At the r²SCAN-D4//ωB97X-D3(BJ) level, gaseous ScHCl2 (name: dichlorohydridoscandium) (remark: not checked against measurements) shows a first vertical ionization energy of 10.37 eV, an IE_ad (rearranged cation structure) of 9.17 eV, an E(neutral) − E(anion) with both at the neutral equilibrium geometry of 1.35 eV, an adiabatic electron affinity (AEA) of 1.56 eV and a first VDE of the corresponding monoanion of 1.79 eV.
According to PBEsol + Boltzmann transport with a constant mean free path, SrCa$_{2}$In$_{2}$Ge (space group Cmcm) (r2SCAN-relaxed structure, a < b < c) (remark: the same calculation in r2SCAN missed its lab check; so anisotropic that a polycrystal's value can lie far from the mean) has an ordinary low-field Hall coefficient R$_{H}$ for B ∥ a at 295 K (negative for electrons) of 39.3 ×10⁻¹⁰ m³/C, an ordinary low-field Hall coefficient R$_{H}$ for B ∥ b at 295 K (negative for electrons) of -3.24 ×10⁻¹⁰ m³/C, a weak-field ordinary Hall constant at 295 K for a c-axis field (positive if hole-like) of -6.33 ×10⁻¹⁰ m³/C and an ordinary Hall effect (OHE) coefficient averaged over orientations at 295 K (weak field, negative for electrons) of 9.89 ×10⁻¹⁰ m³/C.
According to HSE06 on r²SCAN geometries, Sb-substituted 3C-SiC (F-43m) at a doping level of 3.0×10²¹ atoms/cm³ (6.25% of C lattice positions) (regularly spaced neutral dopants, constrained to the pristine r2SCAN cell, no SO coupling) (remark: not checked against measurements) has an E$_{F}$ relative to the CB edge (undoped host, equal number of excess electrons, jellium countercharge) of 1.017 eV.
At the transition-state theory on HSE06-D3(BJ)//r²SCAN+rVV10 level, tetrakis(dimethylamido)hafnium adsorbed on a full inhibitor layer of 1,3-diisopropylimidazol-2-ylidene (bound by IiPr + H* → C9H17N2*; 0.7 per nm²) on non-crystalline SiO$_{2}$ with 4.1 surface OH groups per square nanometer (1.45 nm² supercell, gas pressure 10 Pa) (remark: not checked against measurements; one patch of a glass that a learned potential made; the slab has a lower form; with estimated vibrations) shows a log10 of the equilibrium fractional coverage of the molecular (non-dissociated) precursor state at 250 °C, ignoring its reactions of -5.8.